Gd<sub>3</sub>Lu<sub>13</sub>O<sub>24</sub> (space group No. 5) by r²SCAN → conduction-band effective mass at 3° from the a axis 0.50 m₀, m<sub>e</sub>* perpendicular to that axis 0.51 m₀
CaFeTi(PO4)3 (space group R3c) by r2SCAN+U shifted to the HSE06 gap → refractive index in the long-wavelength limit 1.77, ion-clamped dielectric constant 3.14, refractive index at 589 nm 1.81, optical birefringence (λ → ∞) 0.019, birefringence at a wavelength of 589 nm 0.016, Abbe number 24
Mg<sub>3</sub>PdZn (space group No. 12) by r²SCAN → NN Zn–Zn separation 2.62 Å, nearest-neighbour Mg–Pd distance 2.66 Å
V<sub>12</sub>Rh<sub>3</sub>Ir (space group No. 47) by r²SCAN → resistivity × MFP, worst axis 16.4 ×10⁻¹⁶ Ω m²